DFT results

formula; symmetry; case; method; remark; result
NiCo2Zr2; Immm; under biaxial strain of +1.6% in the (001) plane; rSCAN; -; average DOS within approximately ±0.2 eV of the Fermi level 1.094 states/eV per atom
Ir3CuAl3; R3m; -1.2% biaxial strain in the (10-10) plane; GGA-PBEsol; -; "average DOS within approximately ±0.2 eV of the Fermi level 0.607 states/eV per atom; energy relative to the unstrained structure 5.189 meV atom⁻¹; mean biaxial stress (tension positive) -5.048 GPa"
InPt6Co; P4/mmm; under biaxial strain of +0.5% in the (001) plane; r²SCAN; not the ground state; "average DOS within approximately ±0.2 eV of the Fermi level 0.777 states/eV per atom; degree of spin polarisation around EF 5.10 %; highest spin moment of any atom 2.357 μB; energy relative to the unstrained structure 0.577 meV atom⁻¹; mean biaxial stress (tension positive) 1.232 GPa"
Fe2Si; P-3m1; -; GGA-PBEsol; -; "average DOS within approximately ±0.2 eV of the Fermi level 0.584 states/eV per atom; degree of spin polarisation around EF 52.52 %; highest spin moment of any atom 2.520 μB; MAE per atom (> 0 for easy axis) -0.040 meV atom⁻¹; magnetocrystalline anisotropy constant K (K > 0 for an easy axis) -0.623 MJ/m³; element-resolved orbital moment for the most magnetic element 0.015 μB"